{"compound": "AuSn2Sb", "space_group": "R-3m", "system": "+2% isotropic strain within the (0001) plane", "method": "r2SCAN", "ε_⊥ (normal to the (0001) plane) [%]": -2.738}
{"compound": "ordered Mg0.5Zn0.5Se", "space_group": "P3m1", "system": "P = 4.5 GPa", "method": "r2SCAN", "theoretical bandgap energy [eV]": 2.52}
{"compound": "CaMg2Sb2", "space_group": "P-3m1", "system": "uniaxially strained by +1% along [11-20]", "method": "r2SCAN", "strain energy [meV per atom]": 0.634, "stress along the uniaxial loading direction (positive for tension) [GPa]": 0.727}
{"compound": "CaN6", "space_group": "Fddd", "method": "optB88-vdW", "theoretical minimum direct band gap [eV]": 3.539}
{"compound": "CSi3", "space_group": "R-3m", "method": "HSE06", "average volume per atom [A^3/atom]": 14.7}
{"compound": "BiInSe3", "space_group": "R3m", "method": "r2SCAN+D3(BJ)", "lattice constant a [angstrom]": 4.046, "length of lattice vector c [angstrom]": 28.75, "ρ [g/cm³]": 6.853, "average nearest-neighbor distance [angstrom]": 2.784}
{"compound": "Ag4SnIn", "space_group": "P4/mmm", "method": "PBEsol", "electronic DOS in a window of about ±0.2 eV centered on the Fermi energy [states/eV per atom]": 0.267}
{"compound": "ZrPtGe", "space_group": "F-43m", "system": "P = 4.5 GPa", "method": "r2SCAN", "theoretical minimum direct band gap [eV]": 2.191}